When the gas-phase dissociation AlMe2(NMe3) → AlMe(NMe3) + CH3 is calculated with ωB97M-V//ωB97X-D3(BJ) (remark: not checked against measurements), the bond dissociation energy at 0 K is 2.20 eV.

We ran B3LYP-D4/C-PCM on the intermediate formed during Si–O scission of Si(OH)F2-OSiH3 (SiO2 model cluster) by H2PO4⁻ in water (3 further explicit waters, etchant at 1 mol/L, associative path; at this point: adduct) and found that its Si-O distance (bond to the leaving group) is 1.652 Å.

When a single magnesium atom substituted into the copper lattice 1.8 Å beneath the (100) face is calculated with r²SCAN+rVV10 on rescaled rev-vdW-DF2 geometries (remark: the same calculation in rev-vdW-DF2 missed its lab check on pure metals), the substitution energy (Mg taken from solid Mg, Cu returned to solid Cu) is 0.05 eV and the segregation energy (from the like site 5.4 Å deep, negative if this site is favored) is -0.01 eV.

When an O atom (bonded to 3 In; 3.25 Å from the defect) at an O vacancy holding one H (charge -1; as H on metal; the missing O was bonded to 3 In and 1 Ga; nearest metals Ga at 1.6 Å, In at 2.2 Å, In at 2.4 Å, In at 2.5 Å and Ga at 3.4 Å) in amorphous indium gallium zinc oxide with an atomic ratio of In:Ga:Zn = 2:1:2 is calculated with r2SCAN (remark: such values missed their lab check; a learned potential made the glass; the structure isn't a minimum in HSE06; it may ionize in a larger cell; metals trap two of the electrons, and in HSE06 such forms are almost never as stable as charge +1), the quadrupole coupling C_Q of ¹⁷O is 5.37 MHz and the field-gradient asymmetry η is 0.56.